Compound & Symmetry & System & Theory & Remark & Result \\
\hline
hexagonal SrPtAs & P$\bar{6}$m2, #187 & - & SCAN & - & density of states N(E) averaged over approximately E$_F$ ± 0.2 eV 0.451 states/eV per atom; ⟨v$_F$⟩ 6.450 10⁵ m/s; total-energy difference E − E_P63/mmc -2.38 meV per atom \\
cubic ZrPd$_2$Al & Fm$\bar{3}$m, #225 & using the ZrPd$_2$In cell parameters & revTPSS & - & density of states N(E) averaged over approximately E$_F$ ± 0.2 eV 0.711 states/eV per atom; ⟨v$_F$⟩ 3.904 10⁵ m/s \\
BaLaAu2As2 & P-3m1 & on the lattice of BaLaNi2As2 & r2SCAN & - & density of states N(E) averaged over approximately E$_F$ ± 0.2 eV 0.317 states/eV per atom; unscreened plasma energy averaged over polarisation directions 2.700 eV; bare in-plane plasma frequency ω$_p$,ab 3.227 eV; bulk resistivity × MFP, directional mean 32.51 10⁻¹⁶ Ω m²; ρ$_{0λ}$ within the basal plane 22.95 10⁻¹⁶ Ω m² \\
trigonal Mg$_2$Cu$_3$Sb & P$\bar{3}$m1, #164 & - & optPBE-vdW & - & density of states N(E) averaged over approximately E$_F$ ± 0.2 eV 0.290 states/eV per atom \\
tetragonal CoNiIn$_2$ & P4/mmm, #123 & - & r²SCAN+rVV10 & - & density of states N(E) averaged over approximately E$_F$ ± 0.2 eV 0.424 states/eV per atom; ⟨v$_F$⟩ 6.215 10⁵ m/s; spin polarisation of the electronic states near the Fermi level -21.39 %; maximum spin magnetic moment on a single atom 1.200 μB \\
tetragonal PtRhB$_2$ & I$\bar{4}$m2, #119 & at p = 4.5 GPa & HSE06 & - & density of states N(E) averaged over approximately E$_F$ ± 0.2 eV 0.335 states/eV per atom; ⟨v$_F$⟩ 6.604 10⁵ m/s \\
orthorhombic VRuAgAu & Pmmm, #47 & - & PBEsol & - & density of states N(E) averaged over approximately E$_F$ ± 0.2 eV 0.608 states/eV per atom; spin polarisation of the electronic states near the Fermi level 74.11 %; Voigt–Reuss–Hill shear modulus 77.91 GPa; Hill Young's modulus E$_H$ 206.9 GPa; maximum spin magnetic moment on a single atom 1.317 μB; Poisson's ratio (Hill) 0.328 \\
hexagonal NbAu$_2$ & P6/mmm, #191 & at p = 4 GPa & HSE06 & - & density of states N(E) averaged over approximately E$_F$ ± 0.2 eV 0.217 states/eV per atom; ⟨v$_F$⟩ 7.686 10⁵ m/s \\
tetragonal Au$_5$Al$_3$ & P4/mmm, #123 & - & LDA & - & density of states N(E) averaged over approximately E$_F$ ± 0.2 eV 0.263 states/eV per atom \\
orthorhombic NiCu$_2$Sn & Amm2, #38 & using the AgCu$_2$Sn cell parameters & LDA & - & density of states N(E) averaged over approximately E$_F$ ± 0.2 eV 0.564 states/eV per atom \\
B1 indium(III) arsenide & - & - & LDA & - & density of states N(E) averaged over approximately E$_F$ ± 0.2 eV 0.545 states/eV per atom; ⟨v$_F$⟩ 8.801 10⁵ m/s \\
cubic TiNiCuAl & F$\bar{4}$3m, #216 & (001)-plane biaxial strain: +1% & r²SCAN+rVV10 & - & density of states N(E) averaged over approximately E$_F$ ± 0.2 eV 0.482 states/eV per atom; ⟨v$_F$⟩ 3.265 10⁵ m/s; elastic strain energy 1.461 meV per atom; mean in-plane normal stress in the tension-positive convention 1.794 GPa \\
RhIrCu6 & P4/mmm & - & MS2 & doubtful & density of states N(E) averaged over approximately E$_F$ ± 0.2 eV 0.756 states/eV per atom \\
rutile-type ruthenium(IV) oxide & - & (001)-plane biaxial strain: -2.25% & mBEEF & - & density of states N(E) averaged over approximately E$_F$ ± 0.2 eV 0.447 states/eV per atom; elastic strain energy 15.18 meV per atom; mean in-plane normal stress in the tension-positive convention -10.86 GPa \\
monoclinic ordered Sn$_{0.375}$Si$_{0.125}$Ge$_{0.5}$ & Cm, #8 & at p = 2 GPa & r²SCAN-L & - & density of states N(E) averaged over approximately E$_F$ ± 0.2 eV 0.073 states/eV per atom \\
CaPtN & P42/mmc & +4.5% biaxial strain in the (110) plane, other dimensions held & mTASK & - & density of states N(E) averaged over approximately E$_F$ ± 0.2 eV 0.277 states/eV per atom \\
tetragonal TaAu$_3$ & I4/mmm, #139 & - & r2SCAN & - & density of states N(E) averaged over approximately E$_F$ ± 0.2 eV 0.363 states/eV per atom; ⟨v$_F$⟩ 5.670 10⁵ m/s; unscreened plasma energy averaged over polarisation directions 4.378 eV; bare in-plane plasma frequency ω$_p$,ab 4.406 eV; c-axis unscreened plasma energy 4.323 eV; bulk resistivity × MFP, directional mean 16.08 10⁻¹⁶ Ω m² \\
Heusler FeCo$_2$Ge & - & +2.4% [110] uniaxial strain, lateral dimensions fixed & WC & - & density of states N(E) averaged over approximately E$_F$ ± 0.2 eV 1.102 states/eV per atom; ⟨v$_F$⟩ 2.128 10⁵ m/s; spin polarisation of the electronic states near the Fermi level -64.85 %; maximum spin magnetic moment on a single atom 2.840 μB \\
β-lithium aluminide & Fd$\bar{3}$m, #227 & (110) in-plane biaxial strain of +2.25%, no out-of-plane cell relaxation & rev-vdW-DF2 & - & density of states N(E) averaged over approximately E$_F$ ± 0.2 eV 0.188 states/eV per atom; ⟨v$_F$⟩ 5.612 10⁵ m/s; elastic strain energy 5.924 meV per atom; mean in-plane normal stress in the tension-positive convention 2.517 GPa \\
Ta$_2$AlC MAX phase & P6$_3$/mmc, #194 & - & LDA & - & density of states N(E) averaged over approximately E$_F$ ± 0.2 eV 0.337 states/eV per atom \\
cubic Ra$_2$LaMoO$_6$ & Fm$\bar{3}$m, #225 & - & PBEsol & - & density of states N(E) averaged over approximately E$_F$ ± 0.2 eV 0.374 states/eV per atom \\
tetragonal SnAgSb & P4/nmm, #129 & - & r²SCAN+rVV10 & - & density of states N(E) averaged over approximately E$_F$ ± 0.2 eV 0.314 states/eV per atom \\
tetragonal Ni$_2$CuIn & P4/mmm, #123 & - & LDA & - & density of states N(E) averaged over approximately E$_F$ ± 0.2 eV 0.329 states/eV per atom; ⟨v$_F$⟩ 4.613 10⁵ m/s \\
W & P6/mmm & - & AM05 & - & density of states N(E) averaged over approximately E$_F$ ± 0.2 eV 1.260 states/eV per atom; ⟨v$_F$⟩ 3.749 10⁵ m/s \\
hexagonal Nb$_4$SiGeC$_2$ & P$\bar{6}$m2, #187 & - & SG4 & - & density of states N(E) averaged over approximately E$_F$ ± 0.2 eV 0.386 states/eV per atom \\
tetragonal ordered PdIn$_{0.5}$Ga$_{0.5}$ & P4/mmm, #123 & - & vdW-DF-cx & doubtful & density of states N(E) averaged over approximately E$_F$ ± 0.2 eV 0.415 states/eV per atom; ⟨v$_F$⟩ 6.867 10⁵ m/s \\
Ti$_2$CdC MAX phase & - & - & r2SCAN & - & density of states N(E) averaged over approximately E$_F$ ± 0.2 eV 0.530 states/eV per atom \\
tetragonal MgSc$_2$CSn & P4/mmm, #123 & - & PBEsol & - & density of states N(E) averaged over approximately E$_F$ ± 0.2 eV 0.147 states/eV per atom; Voigt–Reuss–Hill shear modulus 82.06 GPa; Hill Young's modulus E$_H$ 192.4 GPa; elastic tensor component C$_{11}$ 226.1 GPa; elastic tensor component C$_{12}$ 36.08 GPa; elastic tensor component C$_{13}$ 43.90 GPa \\
orthorhombic tantalum digermanide & Fddd, #70 & - & TM & - & density of states N(E) averaged over approximately E$_F$ ± 0.2 eV 0.326 states/eV per atom \\
hexagonal MgTiAu$_2$Si$_2$ & P$\bar{6}$m2, #187 & - & r²SCAN-L & - & density of states N(E) averaged over approximately E$_F$ ± 0.2 eV 0.333 states/eV per atom; spin polarisation of the electronic states near the Fermi level 30.06 %; maximum spin magnetic moment on a single atom 0.209 μB \\
cubic PdCuGa$_2$ & Fm$\bar{3}$m, #225 & - & rSCAN & - & density of states N(E) averaged over approximately E$_F$ ± 0.2 eV 0.202 states/eV per atom; ⟨v$_F$⟩ 12.36 10⁵ m/s \\
monoclinic ZrSnS$_2$Se$_2$ & Pm, #6 & at p = 6 GPa & rVV10 & - & density of states N(E) averaged over approximately E$_F$ ± 0.2 eV 0.200 states/eV per atom \\